DFT results

Calculations on La(OH)Se (space group P2_1/m, monoclinic) with DFT (r2SCAN) yield a heat of formation of -2.22 eV/atom.
With DFT (r2SCAN), we obtain for Na2Nb2(P2O7)3 (space group P6_3/m, hexagonal) a heat of formation of -2.51 eV/atom.
With r2SCAN+rVV10, we obtain for NaCdIn2 (space group R-3m, rhombohedral) a width of the hyperbolic energy window of 0.00 eV, a chroma of 0.00, a CIE 1976 lightness (L*) of 94, a colour coordinate a* of 0.00, a CIELAB b* of 0.00 and a minimum plasma energy over polarizations of 6.62 eV.
Calculations on GaAlSb2 (space group I-42d) with hybrid DFT (HSE06) yield an atomic volume of 29.1 Å^3/atom.
Calculations on Cu2IrO3 (space group C2/m) with DFT (r2SCAN) yield a solar-weighted absorptance of a planar surface of 74 %, a LSPR quality factor −ε′/ε″ (λ = 633 nm) of 0.00, a R(633 nm) of 24 %, a daylight transmittance at a film thickness of 10 nm of 68 %, an absolute reflectance anisotropy between polarizations at 633 nm of 5 points and a second-largest principal plasma energy ħω_p as a fraction of the largest of 0.98.
With PBEsol, quasi-harmonic to first order, we obtain for PdAg5CdIn (space group P4/mmm, tetragonal) an orientationally averaged linear TEC α at T = 300 K (GGA-PBEsol) of 18.1 ppm/°C, a GGA-PBEsol mean Grüneisen coefficient at 300 K of 2.63 and a PBEsol thermal pressure coefficient at 300 K of 6.25 MPa/K.
With linear response in PBEsol, we obtain for Li2RhSn (space group F-43m) a λ of 0.37.
With DFT (r2SCAN), we obtain for Ba2Pd4Sb2Se (space group P-3m1, trigonal) a spectrally averaged (700–1350 nm) volume-normalised absorption of a small nanosphere in water of 8.5 μm² per μm³ and a spectrally averaged (400–700 nm) volume-normalised absorption of a small nanosphere in water of 26.2 μm² per μm³.
Calculations on YCuSi (space group P-6m2, hexagonal) with phonons alone in r2SCAN, at 300 K yield an electron mean free path λ at 300 K (r2SCAN) of 6.7 nm.
Calculations on L12 LaTl3 (space group Pm-3m, cubic) with phonons alone in r2SCAN, at 300 K yield an electron mean free path λ at 300 K (r2SCAN) of 6.5 nm.
With DFT (r2SCAN), we obtain for YAu2Si2 (space group I4/mmm, tetragonal) an atomic volume of 18.4 Å^3/atom.
Calculations on Mg2NiH4 (space group P4_12_12, tetragonal) with DFT (r2SCAN) yield a heat of formation of -0.25 eV/atom.
Calculations on CsCaHCl2 (space group P4/mmm, tetragonal) with r2SCAN+rVV10 yield a heat of formation of -1.98 eV/atom.
Calculations on Li2TaVO6 (space group R3, rhombohedral) with hybrid DFT (HSE06) yield an atomic volume of 9.9 Å^3/atom.
With DD-r2SCANH, we obtain for Ca2TiO4 (space group Pbca, orthorhombic) a DD-r²SCANH direct–fundamental gap difference E_g,dir − E_g of 0.03 eV.
Calculations on DyTi2O5 (space group Pbam, orthorhombic) (spin-paired calculation) with DFT (r2SCAN) yield a heat of formation of -3.49 eV/atom.
With r2SCAN, averaged at 300 K, we obtain for SnMoO4 (space group I4_1/a, tetragonal) an average effective mass of holes of 1.03 m0.
With r2SCAN+D3, we obtain for SbBr3 (space group R3c, rhombohedral) a hole effective mass in the heaviest direction of 0.617 m0, a splitting between the top two valence bands at the VBM of 0.90 eV, a heavier-to-lighter carrier mean effective mass ratio of 1.38 and a heavier-carrier mean m* of 0.85 m0.
With hybrid DFT (HSE06), we obtain for SrCdGeO4 (space group I-4) a heat of formation of -1.89 eV/atom.
Calculations on BaGa3Al2 (space group I4/mmm, tetragonal) with DFT (r2SCAN) yield a net magnetic moment μ of 0.00 Bohr magnetons per atom.
With DFT (r2SCAN), we obtain for Na3AuO (space group Pm-3m) a density of 5.01 g/cc, a signed distance to the hull of all other phases (positive above) of 37 meV/atom and an E_coh per atom of 2.82 eV/atom.
With hybrid DFT (HSE06), we obtain for ordered K1.5Li0.5TiO3 (space group C2/m, monoclinic) a calculated direct band gap of 4.91 eV, a density of 3.56 g/cc and a signed distance to the hull of all other phases (positive above) of 142 meV/atom.
Calculations on NaGeAsTe3 (space group P3m1, trigonal) with r2SCAN, of the electrons alone, at long wavelengths yield a birefringence δ of 2.376 and a real part of the refractive index of 5.020.
With DFT (r2SCAN), we obtain for Tb3As2S (space group Immm) a density of 7.70 g/cc, a signed distance to the hull of all other phases (positive above) of -5 meV/atom and a DOS(E_F) of 0.24 per eV per atom.